Computed values

| Crystal | Space group | Case | Functional | Remark | Result |
|---|---|---|---|---|---|
| InP | - | Sn substitutional on In neighboring a vacancy on the P sublattice, in its lowest form at each charge | HSE06 | - | transition level above valence band (+2/0) 0.79 eV; pressure coefficient of the transition level's height above the valence band (+2/0) -65 meV/GPa; pressure coefficient of the transition level's depth below the conduction band (+2/0) 154 meV/GPa |
| rutile GeO2 | - | Cr substitutional on Ge, in its lowest form at each charge | HSE06 | not checked against measurements | transition level above valence band (0/-1) 1.56 eV; pressure coefficient of the transition level's height above the valence band (0/-1) 20 meV/GPa; pressure coefficient of the transition level's depth below the conduction band (0/-1) 33 meV/GPa |
| cubic Ga3AlP4 | P-43m, no. 215 | Sb substitutional on Al, an ordered alloy | DD-RSH-CAM | - | transition level above valence band (+2/+1) 1.33 eV; transition level below conduction band (+2/+1) 1.05 eV; transition level above valence band (+1/0) 1.63 eV; transition level below conduction band (+1/0) 0.74 eV |
| orthorhombic Si2CN4 | Aea2, no. 41 | Pt interstitial | DD-RSH-CAM | a lower state may be missing; spin-orbit coupling matters here, and is left out; less sure for a partly filled d or f shell; this method missed its lab check | transition level above valence band (+2/+1) 2.58 eV; transition level below conduction band (+2/+1) 4.88 eV; transition level above valence band (+1/0) 2.89 eV; transition level below conduction band (+1/0) 4.57 eV |
| monoclinic ZrO2 | P21/c, no. 14 | Cd substitutional on Zr, net spin 2 μB at charge +2 and 1 μB at charge +1 | HSE06 | the same atoms are lower as another defect; the host itself traps this carrier about as well | transition level above valence band (+2/+1) 0.34 eV; transition level below conduction band (+2/+1) 4.95 eV |
| Re-for-Sn substitution in a freestanding 1T-phase SnS₂ monolayer | - | - | r2SCAN+rVV10 | such values missed their lab check | transition level above valence band (+2/+1) -0.42 eV; transition level below conduction band (+2/+1) 2.37 eV; transition level relative to the vacuum level (+2/+1) -7.53 eV; transition level above valence band (+1/0) 0.20 eV; transition level below conduction band (+1/0) 1.75 eV; transition level relative to the vacuum level (+1/0) -6.91 eV |
| extra tungsten atom in amorphous hydrogenated silicon carbide (a-SiC:H) with H content of 42% | - | mean over cells' lowest sites | r2SCAN | not checked against measurements; the glass is a bond-switching model; charge or spin leaves the guest in some cells; inside a band | transition level above valence band (+3/+2) -0.93 eV |
| N on O's site in amorphous In-Ga oxide (In:Ga = 1:5) | - | at an O site originally bonded to Ga at 1.84 Å, Ga at 1.85 Å, Ga at 2.14 Å | r2SCAN | a learned potential made the glass; not checked against measurements, and a related check on crystals missed; one site in one model | transition level above valence band (+1/-1) 1.46 eV |